First-principles data

CsGeTaS5 (space group P-1); r2SCAN; net magnetic moment μ: 0.00 μB per atom
pyrochlore lutetium pyrogermanate (space group #227); r2SCAN+U; net magnetic moment μ: 0.00 μB per atom
YScSiO5 (space group #15); r2SCAN; net magnetic moment μ: 0.00 μB per atom
Ba6Sb3O2 (space group #139); rev-vdW-DF2; net magnetic moment μ: 0.00 μB per atom
CsLaO2 (space group #194); r2SCANh; net magnetic moment μ: 0.00 μB per atom
OsAl3 (space group #194); r2SCAN; net magnetic moment μ: 0.00 μB per atom
Ca3InO (space group #221); r2SCAN (remark: the magnetic order is undecided); net magnetic moment μ: 0.06 μB per atom
LaSiBO5 (space group #144); HSE06; net magnetic moment μ: 0.00 μB per atom
Sr2Al7Ge (space group #99); r2SCAN; net magnetic moment μ: 0.00 μB per atom
Y6GaSi2 (space group #71); r2SCAN; net magnetic moment μ: 0.00 μB per atom
Sr2Rh12Si7 (space group #174); r2SCAN; net magnetic moment μ: 0.00 μB per atom
Y5SnTe4 (space group #87); r2SCAN; net magnetic moment μ: 0.00 μB per atom